Calculated properties

crystal	symmetry	functional	result
monoclinic TaVCo2Ge2	#6	r²SCAN	hole mass 7° off the a-axis 1.2 m_0; hole effective mass along [010] 1.5 m_0; hole effective mass at 7° from the c* axis 1.6 m_0
monoclinic CaYAgTe3	#12	r2SCAN+rVV10	hole effective mass along [010] 0.15 m_0; hole effective mass at 3° from the c axis 0.87 m_0; hole effective mass at 3° from the normal to the bc plane 2.3 m_0
triclinic Sr4Fe3O10	#2	r2SCAN+U	hole effective mass at 5° from the normal to the bc plane 0.60 m_0; hole effective mass at 4° from the b axis 2.2 m_0; hole effective mass at 3° from the c* axis 7.9 m_0
monoclinic Rb3TlU2Te6	#12	r2SCAN+rVV10	hole effective mass at 6° from the c axis 1.6 m_0; hole effective mass along [010] 1.9 m_0; hole effective mass at 6° from the normal to the bc plane 13 m_0